Calculated properties

compound & symmetry & case & method & remark & result \\
\hline
Co$_3$Ni$_2$Cu & P4mm, no. 99 & - & BEEF-vdW & - & net spin moment 1.03 Bohr magnetons per atom \\
SnF$_4$ & C2/c, no. 15 & - & mTASK & - & orientationally averaged effective hole mass (harmonic average) 2.002 m_e \\
Ag2CdGeTe4 & I-42m & - & PET-OMAD-S (machine-learned potential) & - & shear modulus (VRH average) 15.51 GPa; polycrystalline Young's modulus (Hill) 41.74 GPa; elastic constant C$_{11}$ 58.87 GPa; elastic constant C$_{12}$ 39.18 GPa; elastic constant C$_{13}$ 37.98 GPa; elastic constant C$_{33}$ 57.27 GPa \\
LaMg$_2$Si$_2$ & P$\bar{3}$m1, no. 164 & - & BEEF-vdW & - & density of states N(E) averaged over approximately E$_F$ ± 0.2 eV 0.627 states/eV per atom; shear modulus (VRH average) 28.21 GPa; polycrystalline Young's modulus (Hill) 72.50 GPa; elastic constant C$_{11}$ 95.18 GPa; elastic constant C$_{12}$ 38.24 GPa; elastic constant C$_{13}$ 39.28 GPa \\
NbMoC2 & P-6 & - & OFR2 & doubtful: the average over energy may be far from the value at the Fermi level itself, and can even change the other way & density of states N(E) averaged over approximately E$_F$ ± 0.4 eV 0.579 states/eV per atom \\
W$_2$CrRuN$_4$ & P3m1, no. 156 & - & r2SCAN & - & atomic volume 9.6 Å³/atom \\
ZrSn$_3$S$_7$Te & P3m1, no. 156 & [1$\bar{1}$00] axis strained by +1.6%, remaining dimensions unchanged & r2SCAN+rVV10 & - & density of states N(E) averaged over approximately E$_F$ ± 0.4 eV 0.153 states/eV per atom; strain energy E$_s$ 2.062 meV/atom; uniaxial stress (+ tensile, − compressive) 1.824 GPa \\
CoCuInSb & P2/m, no. 10 & uniaxial [010] strain of -0.8% & r2SCAN & - & atomic volume 17.5 Å³/atom \\
C$_6$H$_8$O$_4$ & P1, no. 1 & pressurized to 2 GPa & DD-r2SCANH & - & theoretical band gap 6.65 eV \\
MgZnCu$_2$N & P4/mmm, no. 123 & - & PBEsol & - & atomic volume 13.4 Å³/atom \\
W$_2$GaC & R$\bar{3}$m, no. 166 & - & SevenNet-0 (machine-learned potential) & doubtful: it relaxed to a cell whose proportions differ from the given one's by over 8%; without LO-TO splitting & top zone-centre optical mode 610 cm-1 \\
Ga3In4As4Sb3 & R3m & - & r2SCAN & doubtful: the gap is so narrow that the bands may be crossed or inverted & theoretical smallest direct gap 0.090 eV \\